compound	space group	theory	DOS near EF (about ±0.2 eV) [states/eV per atom]
Mo3Hg	Pm-3n, #223	DFT-HSE06	0.426